DFT results

Q: What does GGA-PBEsol give for the (110) surface of tetragonal HfInScZn (P4mm) (4.5 Å thick)?
A: The work function is 3.7 eV.

Task: estimate the SOGGA result for the (101) surface of Pu2Pd2In (P4/mbm) (6.9 Å film) (remark: not the ground state; doubtful: it includes the strain energy of another functional's geometry).
Answer: surface energy 1.5 J/m²

Q: What does PBEsol+DMFT give for Zn_Ga in tetragonal GaGeMn (P4/nmm) (site fraction 1/8)?
A: The largest lasting moment of a d shell in the paramagnet is 2.463 μB and the largest instantaneous moment of a d shell is 2.933 μB.

Task: estimate the GGA-PBEsol result for N substituting for O (site 1 of 7) in LiCrP2O7 (P21) (1 in 28).
Answer: theoretical widest gap near the Fermi level 0.786 eV and theoretical gap between filled and empty levels 0.226 eV

Q: What does GGA-PBEsol give for the (100) surface of tetragonal Sc5Se4Si (I4/m) (8.6 Å thick)?
A: The work function is 3.2 eV.

Task: estimate the PBEsol+D3 result for a neutral Se vacancy in LiCuIn2Se4 (I-42m) (32-atom cell, from the pure elements) (remark: doubtful: it includes the strain energy of another functional's geometry).
Answer: defect formation energy 2.6 eV

Q: What does TASK give for MgAlGaS2Se2 (P1) (remark: doubtful)?
A: The hole mass (harmonic mean over directions) is 1.528 m_e.

Q: What does HSE give for a neutral Sb vacancy (site 3 of 4) in KGaSb4 (Pnma) (48-atom cell)?
A: The theoretical gap between filled and empty levels is 0.000 eV.

Task: estimate the DFT-LDA result for the (101) surface of tetragonal AuIrSr4 (P4/mmm) (8.5 Å thick).
Answer: work function 1.5 eV

Task: estimate the r²SCAN result for the (11-20) surface of Y5P4Sb (R-3m) (6.0 Å film).
Answer: theoretical band gap 0.0 eV

Q: What does HSE give for a neutral Ga vacancy (next to 2 As and 2 Sb) in Ga4PAs2Sb (Amm2) (32-atom cell)?
A: The theoretical gap between filled and empty levels is 0.000 eV.

Q: What does r²SCAN give for Nb5Mo4 (P-3m1)?
A: The lattice constant a is 4.556 Å, the lattice constant c is 8.414 Å, the density is 9.314 g/cm³, the mean distance to the nearest neighbour is 2.748 Å and the shortest distance between two atoms is 2.734 Å.

Q: What does HISS give for Mn_Sn (site 2 of 6) in triclinic Ge4Sn3 (P1) (site fraction 1/12)?
A: The density of states within about 0.4 eV of the Fermi level is 0.123 states/eV per atom, the spin polarisation near the Fermi level is 23.22 %, the net spin moment of the cell is 3.682 μB and the largest spin moment on one atom is 4.281 μB.

Task: estimate the HSE result for the (10-10) surface of hexagonal CaNi2 (P63/mmc) (8.6 Å thick).
Answer: density of states within about 0.2 eV of the Fermi level 0.583 states/eV per atom

Q: What does r²SCAN give for tetragonal As3Ca4La2O2 (I4/mmm)?
A: The energy of formation is -2.1 eV per atom.

Q: What does MACE-MPA-0 (machine-learned potential) give for neutral Sb_Ga (site 4 of 4) in triclinic As3Ga4In4Sb5 (P1) (supercell size: 32 atoms, reference: pure elements)?
A: The defect formation energy is 1.1 eV.

Task: estimate the r²SCAN result for trigonal BaMgNa2O8P2 (P-3).
Answer: theoretical widest gap near the Fermi level 6.059 eV and theoretical gap between filled and empty levels 6.059 eV

Task: estimate the PBEsol+D3(BJ) result for the (001) surface of tetragonal H4N2Sr (I41/amd) (10.9 Å thick).
Answer: ionization potential 4.0 eV

Q: What does r2SCAN+rVV10 give for the (100) surface of tetragonal ordered Mg0.75Zn0.25O (P4/nmm) (6.0 Å thick)?
A: The ionization potential is 4.7 eV.

Q: What does optB88-vdW give for neutral V_C (site 1 of 3) in trigonal C3N3Nb5W (P3m1) (supercell size: 48 atoms, reference: pure elements) (remark: doubtful: it includes the strain energy of another functional's geometry)?
A: The defect formation energy is 1.3 eV.

Task: estimate the r2SCAN+rVV10 result for the (110) surface of cubic AcClS (F-43m) (12.3 Å thick).
Answer: surface energy 0.6 J/m²

Task: estimate the optB88-vdW result for Ti2PtAgAl2 (P-6m2).
Answer: density of states within about 0.2 eV of the Fermi level 0.838 states/eV per atom

Q: What does HSE give for the (11-20) surface of rhombohedral MgO6Ti3 (R-3) (10.3 Å thick)?
A: The theoretical smallest direct gap is 1.543 eV.

Task: estimate the HSE result for the (001) surface of Ba2NiN2 (I4/mmm) (18.9 Å film).
Answer: surface energy 0.5 J/m²

Q: What does MS0 give for a (001) film of AgMg6Pt5 (~14 Å thick ({101} of the parent tetragonal lattice), outermost Mg replaced by In)?
A: The theoretical band gap is 0.0 eV.

Task: estimate the DFT-LDA result for Pb_Nb in C15 Cr2Nb (Fd-3m) (site fraction 1/8) (remark: doubtful: it includes the strain energy of another functional's geometry).
Answer: substitution energy 1.4 eV

Task: estimate the GGA-PBEsol result for a (110) film of CuLa3O6 (thickness t ≈ 10 Å (ordered-cell indices), Se substitution at the outermost O sites).
Answer: electron affinity 5.2 eV

Q: What does GGA-PBEsol give for the (001) surface of CoNi2Al2 (I4/mmm) (21.5 Å film)?
A: The work function is 4.9 eV.

Q: What does r²SCAN give for Ge_P (site 4 of 4) in trigonal AsGa6P4Sb (P3m1) (site fraction 1/16)?
A: The lattice constant a is 3.955 Å, the lattice constant c is 19.56 Å, the mean distance from the doped site to its 4 nearest neighbours is 2.406 Å and the change in volume per atom is 0.409 %.

Task: estimate the PBEsol+U result for Pb_Ni in hexagonal perovskite barium nickelate (site fraction 1/6).
Answer: theoretical widest gap near the Fermi level 1.581 eV and theoretical gap between filled and empty levels 1.581 eV

Q: What does DFT-LDA give for As substituting for S (site 3 of 3) in Pb6S5Se (Pmmm) (1 in 10) (remark: doubtful: it includes the strain energy of another functional's geometry)?
A: The substitution energy is 1.6 eV.

Task: estimate the HSE result for tetragonal GaHg2V (P4/mmm).
Answer: elastic constant C33 164.4 GPa, elastic constant C44 47.31 GPa, Poisson's ratio (Hill average) 0.331, longitudinal speed of sound in a polycrystal 3.700 km/s, transverse speed of sound in a polycrystal 1.859 km/s and elastic Debye temperature 238.6 K